Calculations on an adatom of Cl on free-standing monolayer 1T-SnS2 with rev-vdW-DF2 (remark: not checked against measurements) yield a binding energy of the free neutral atom to the sheet (positive if bound) of 0.97 eV.
With r2SCAN, we obtain for the Σ25 (430)[001] symmetric tilt grain boundary in diamond-cubic Ge (remark: not checked against measurements; may depend on the cell's size) a work of separation per unit area of 1.81 J m⁻².
Calculations on TiO2 (rutile) ((101) epilayer on RuO2 with no strain relaxation, P21/c structure, axes of the rutile prototype) with PBEsol (remark: the same calculation in r2SCAN+rVV10 missed its lab check; r2SCAN+rVV10 missed a lab check of how strain shifts anatase's soft mode; undoped rutile TiO2 comes out much too soft) yield a soft-mode wavenumber along a of 83 cm⁻¹, a soft phonon frequency for polarization along b of 132 cm⁻¹, a wavenumber of the soft transverse optical phonon polarised along c of 83 cm⁻¹, an a-axis soft-mode contribution normalized to the a-axis ionic dielectric constant of 0.68, a fractional soft-mode contribution to ε_ion along b of 0.90 and a proportion of the ionic dielectric response along c arising from the soft phonon of 0.67.
With r2SCAN, we obtain for Si on W's site in W2C in P-31m a net Bader charge of silicon of 1.52 e, a Si magnetic moment of 0.0 Bohr magnetons, a V_rel of -2.5 Å³, a closest Si-C contact of 1.99 Å and a closest Si-W contact of 2.51 Å.
With r²SCAN + a Boltzmann size-effect model, we obtain for full-Heusler Au2ScAl ((110) single crystal, in-plane transport perpendicular to [1-10], fully diffuse surface scattering (p = 0)) (remark: not checked against measurements; its bulk resistivity comes from a calculation that missed its lab check; the phonons aren't converged; the lattice has imaginary phonons at 295 K in one or more functionals) an electrical resistivity as a 5 nm thin film at 295 K of 49.2 μΩ-cm, an electrical resistivity as a 10 nm thin film at 295 K of 45.7 μΩ-cm and an electrical resistivity as a 20 nm thin film at 295 K of 44.0 μΩ-cm.
Calculations on MoCl5 adsorbed on a full inhibitor layer of pivalic acid (bound by tBuCOOH + OH* → C5H9O2* + H2O; 3.6 per nm²) on non-crystalline Al2O3 with 7.2 surface OH groups per square nanometer (cell footprint 1.11 nm²) with rev-vdW-DF2//r²SCAN+rVV10 (remark: not checked against measurements; one patch of a glass that a learned potential made; the slab has a lower form) yield an adsorption energy for molecular (undissociated) adsorption, negative if favourable of -0.36 eV.
With ωB97M-V//ωB97X-D3(BJ), we obtain for gaseous TaI4 a multiplicity of the most stable spin state of 2.
Calculations on the reaction O-H* + BCl3 → O-BCl2* + HCl on non-crystalline SiO2 with 4.1 surface OH groups per square nanometer (cell footprint 1.45 nm²) with rev-vdW-DF2//r²SCAN+rVV10 (remark: not checked against measurements; one patch of a glass that a learned potential made; the slab has a lower form) yield a ΔE_rxn (separated reactants → adsorbed products) of -0.75 eV, a ΔEr for non-interacting reactants going to non-interacting products of -0.42 eV and a desorption energy of the gaseous by-product of 0.33 eV.
With HSE06, we obtain for La substituting for Zr in Hf1 O4 Zr1 in Pc, monoclinic (polar orthorhombic phase, Hf and Zr in alternate (001) planes, charge +1, spin 1, about C1 symmetry, nucleus: Hf with 7 O at 2.02 to 2.31 Å, 5.14 Å from the atom with the most spin) (remark: a lower, rearranged state exists; the defect's images may have set the spin's place; the isotropic part lacks core polarization) a ¹⁷⁷Hf principal hyperfine coupling constant (smallest in magnitude) of -12.0 MHz, a ¹⁷⁷Hf HFC principal value Aii (second largest in magnitude) of -12.8 MHz and a largest-magnitude principal value of the ¹⁷⁷Hf hyperfine tensor of -14.0 MHz.
With RPBE on r²SCAN+rVV10 geometries, we obtain for Li adatom on a free-standing h-BN monolayer with a 21.8° 5-7 grain boundary with N-N bonds (remark: not checked against measurements; from below, a trap on the path costs more to leave) a crossing barrier from the upper face to the lower face, with the landed adatom as initial state of 1.28 eV and an energy barrier for penetration through the sheet from below, measured from the landing site of 1.39 eV.
With ωB97M-V/SMD//B3LYP-D4, we obtain for the aqueous cleavage of the Si-N bond of Si(NH2)3-NHSi(NH2)3 (a cluster model of silicon nitride) by HF2⁻ (3 further explicit waters, etchant at 1 mol/L, associative path) (remark: this method missed its lab check) a relative Gibbs energy of TS4 (Si-N bond breaking, 25 °C, separated reactants set to zero) of 9.9 kJ mol⁻¹ and a Gibbs free energy of the product complex relative to the separated reactants at 25 °C of -50.3 kJ mol⁻¹.
With PBEsol ΔSCF on r²SCAN+rVV10 geometries, we obtain for a C atom (in CH3; bonded to 3 H, and to Al and 2 Ru of the surface) of reacted Pt(MeCp)Me3 (split into C8H12Pt (on Al and Ru), CH3 (on Al and Ru) and H (on Ru)) on clean RuAl(110) (θ = 1.00 nm⁻²) (remark: its lab check passed, but had no case like this; other products may be lower) a C 1s BE (vs. EF, one-point calibration to experiment) of 284.24 eV.
With harmonic transition-state theory on optB88-vdW//rev-vdW-DF2, we obtain for MoO(OH)Cl2* decomposition to MoO(OH)Cl* + Cl* over Mo/N-terminated β-Mo2N(001) (remark: the same calculation in rev-vdW-DF2 missed its lab check on barriers) a log10 of the forward rate constant in s⁻¹ at 200 °C of 7.7, a log10 of the forward rate constant in s⁻¹ at 300 °C of 8.7, a log10 of the forward rate constant in s⁻¹ at 400 °C of 9.4 and a common logarithm of the rate constant of the back reaction in s⁻¹ per site, at 300 °C and unit coverages of 8.9.
With HSE06 on r²SCAN geometries, we obtain for interstitial H (charge 0; as H on metal; nearest metals Zn at 1.6 Å, In at 2.1 Å, Zn at 3.2 Å, In at 3.5 Å and Ga at 3.6 Å) in amorphous InGaZnO4 with a low mass density of 4.75 g cm⁻³ (remark: not checked against measurements; a learned potential made the glass; the structure isn't a minimum in HSE06; this form is never the stable one in HSE06) a standard deviation of the complete electron paramagnetic resonance line shape from hyperfine coupling to indium, gallium and hydrogen nuclei of 33.5 mT, an rms width of the whole ESR spectrum from In, Ga and H hyperfine coupling with the dominant nucleus omitted of 13.1 mT and a spin participation ratio (as a fraction of a cell of about 170 atoms) of 0.039.
With r2SCAN, we obtain for cleavage through a sheet of Ru on Pt sites in the (111) plane of Pt in Fm-3m (3.72 Ru per nm² or 1 per 4 primitive cells of the plane, neutral cell, cut between atomic planes 2.27 Å apart) (remark: a lower, probably false magnetic state was set aside) an energy per unit area to pull the two half-crystals rigidly apart by 0.25 Å of 0.367 J m⁻², an energy per unit area to pull the two half-crystals rigidly apart by 0.45 Å of 0.938 J m⁻², an energy per unit area to pull the two half-crystals rigidly apart by 0.65 Å of 1.528 J m⁻², an energy per unit area to pull the two half-crystals rigidly apart by 0.9 Å of 2.163 J m⁻², an energy per unit area to pull the two half-crystals rigidly apart by 1.4 Å of 3.001 J m⁻² and an energy per unit area to pull the two half-crystals rigidly apart by 2.2 Å of 3.556 J m⁻².
With r2SCAN, we obtain for a H–Zr defect pair (H_i–Zr_Hf) in monoclinic HfO2 (μ_tot(q = 0) = 1 μB, μ_tot(q = -1) = 0 μB, q = 0 in a metastable atomic configuration) (remark: one charge is never the lowest (negative U)) a mass-weighted structural difference ΔQ = (Σ mi ΔR_i²)^½ between charge states 0 and -1 of 3.13 amu^½ Å and a largest shift in atomic position between the relaxed 0 and -1 charge states of 0.51 Å.
With r2SCAN, we obtain for an O atom (bonded to 1 In, 1 Ga and 2 Zn at 1.86 to 2.28 Å) in amorphous oxide with a metal composition of In:Ga:Zn = 1:1:4 (defect-free, melt-quenched sample 4) (remark: such values missed their lab check; a learned potential made the glass) a C_Q (e²qQ/h) of ¹⁷O of -2.09 MHz and a quadrupole asymmetry parameter η of 0.64.
With r²SCAN with HSE06 band edges, we obtain for Ga on Mg's site in MgAl2O4 spinel in Fd-3m (in the growth that favours it most, with chemical potentials relative to the elements of 0 eV for Ga and -2.66 eV for Mg) (remark: not checked against measurements) a formation energy at the VBM for charge state +1 of -4.32 eV, a formation energy at the VBM for charge state -1 of 8.74 eV and a formation energy with the Fermi level at midgap of -0.73 eV.
Calculations on LuOs2 in P63/mmc (r2SCAN structure) with r²SCAN + spin-orbit coupling + Boltzmann transport with a constant mean free path (remark: not checked against measurements) yield a three-axis average of the transverse orbital MR at a field-mean free path product of 100 T nm of 1.5 %, a three-axis average of the transverse orbital MR at a field-mean free path product of 1000 T nm of 47 %, an orbital Δρ∥/ρ0 averaged over three axes at Bℓ = 100 T·nm of 0.58 % and an orbital Δρ∥/ρ0 averaged over three axes at Bℓ = 1000 T·nm of 16 %.
Calculations on B1 Pd3 in Pnma, orthorhombic (r2SCAN-optimized geometry with lattice parameters c < a < b) with LAK yield a ⟨vF⟩ of 5.63 ×10⁵ m/s.
Calculations on m-ZrO2 (P21/c) (pinned to the (001) surface mesh of the polar phase at +1% biaxial strain, own lowest-energy film orientation) with LDA (remark: not checked against measurements) yield a ΔE relative to the polar Pca2_1 film of -41.2 meV per formula unit.
With HSE06-D3(BJ)//r²SCAN+rVV10, we obtain for the reaction O-H* + MoCl5 → O-MoCl4* + HCl at a full inhibitor layer of aniline (bound by aniline + OH* → C6H6N* + H2O; 4.2 per nm²) on Cu2O(100) with a bridging OH density of 5.6 nm⁻², as a model of the native oxide on Cu (cell footprint 1.43 nm²) (remark: not checked against measurements; its electronic state is in doubt; the adsorbed precursor is ionized, so this holds only at about one per cell) an activation energy from the adsorbed state of 2.33 eV.
With r2SCAN, we obtain for Ti at the coincidence interface of Ru(0001) with N-terminated wurtzite AlN(000-1) (one solute atom per 0.76 nm², matched at 4:3 surface cells, rotated by 30°, AlN strained by 0.5% and 0.5%) (remark: not checked against measurements; an idealized interface, with no sites tried inside the AlN) a free-surface segregation energy of a substitutional solute in ruthenium, segregated to the Ru fracture surface (negative if bound) of -0.43 eV.
With ωB97X-D3(BJ), we obtain for gaseous BMe3(PH3)⁺ (doublet, cation of: trimethyl(phosphine)boron) a highest methyl ligand spin population (Hirshfeld) of 0.66 and a Hirshfeld spin population on the PH₃ ligand of 0.04.
Calculations on the reaction O-H* + Ru(acac)3 → O-Ru(acac)2* + Hacac (Ru(acac)3 = tris(acetylacetonato)ruthenium) on β-Si3N4(0001) with 6.0 OH and 6.0 NH per nm² (1.50 nm² cell) with rev-vdW-DF2//r²SCAN+rVV10 (remark: r2SCAN+rVV10 missed its lab check on barriers; the saddle covers only part of the step; the slab has a lower form) yield a saddle-point energy relative to the isolated reactants of 0.31 eV.
With PBEsol, we obtain for Cu migration by the vacancy mechanism in fcc Ir in Fm-3m (path: the lowest for long-range travel, on Ir's site, paired with a vacancy of Ir) (remark: a rival form or path lies close; this method missed its lab check) a lowest principal value of the elastic dipole difference, saddle point minus orientation-averaged ground state (positive = expansive) of -2.2 eV, an intermediate principal value of the saddle-point elastic dipole tensor relative to the orientation-averaged ground state (positive = expansive) of 2.6 eV and a largest principal value of the saddle-point elastic dipole tensor relative to the orientationally averaged ground-state dipole tensor (positive for lattice expansion) of 14.6 eV.
Calculations on Nb on W's site in 2H-WSe2 in P63/mmc with r²SCAN+rVV10 with HSE06 band edges (remark: this method missed its lab check) yield a most positive thermodynamically stable charge state of 0.00 e and a lowest charge state that is stable of -1 e.
With RPBE//rev-vdW-DF2, we obtain for a (10-12) slab of Nb1 Si2 in P6422, hexagonal (outer planes as cut: Si2/Si/NbSi/Nb at depths of 0.0/0.5/0.9/1.3 Å) (remark: not checked against measurements) a surface energy γ (at mid-range chemical potentials) of 1.8 J m⁻².
Calculations on the gas-phase electron-impact dissociative ionization WF(OH) + e⁻ → OH⁺ + WF + 2e⁻ with B2GP-PLYP-D3(BJ)//ωB97X-D3(BJ) (remark: not checked against measurements; a ground state's spin is unsure) yield a thermodynamic threshold energy at 0 K of 18.52 eV.
With rev-vdW-DF2, we obtain for an antiparallel bilayer of GaSe-type AlS on H-MoTe2 in AbA CbbC stacking (sites lettered from the bottom, anions in capitals, strained to a common lattice) (remark: not checked against measurements) an out-of-plane potential difference (top minus bottom, in vacuum) of 84.0 mV, an interlayer shear frequency ωS in the rigid-layer model of 14.6 cm⁻¹ and a LB mode frequency (rigid-layer approximation) of 31.2 cm⁻¹.
With transition-state theory on r²SCAN+rVV10, we obtain for the reaction Ru(tmm)(CO)3 → Ru(tmm)(CO)2* + CO* (Ru(tmm)(CO)3 = tricarbonyl(trimethylenemethane)ruthenium) at a full inhibitor layer of methanesulfonic acid (bound by MeSO3H → CH3SO3* + ½ H2; 5.7 per nm²), less one molecule per cell, on bare Ru(0001) surface (at a gas pressure of 10 Pa, in a 1.57 nm² simulation cell) (remark: not checked against measurements; a structure isn't fully relaxed; a surface atom is drawn up, over an unknown barrier; from a constrained structure, not a true saddle; the final products' energy is unknown; the inhibitors move aside, over an unknown barrier; with estimated vibrations) a log10 of the site-normalised net rate (s⁻¹) at 150 °C, parallel reactions not considered of -41.5, a log10 of the site-normalised net rate (s⁻¹) at 250 °C, parallel reactions not considered of -33.8 and a log10 of the site-normalised net rate (s⁻¹) at 350 °C, parallel reactions not considered of -28.5.
Calculations on the reaction O-H* + SnMe(NMe2)3 → O-SnMe(NMe2)2* + HNMe2 (first ligand exchange) on hydroxylated wurtzite ZnO(0001) with 5.6 bridging OH/nm² (cell cross-section 1.08 nm² parallel to the surface) with rev-vdW-DF2//r²SCAN+rVV10 (remark: r2SCAN+rVV10 missed its lab check on barriers; the polar slab has an unscreened field) yield an activation barrier relative to the adsorbed state of 0.28 eV, an energy of the transition state above the separated reactants of -1.34 eV, a ΔE‡_rev (adsorbed products) of 0.48 eV and an energetic span δE, max(Ej − Ei) with state j after state i, desorption included of 0.41 eV.